At the r²SCAN, for the best-conducting or the mean polarisation level, Bi2Te3-type diindium tritelluride (remark: above a zero of ε1 at 0.56 eV that is too damped to count) shows an energy of the lowest plasmon for the best-conducting or the mean polarisation of 14.79 eV.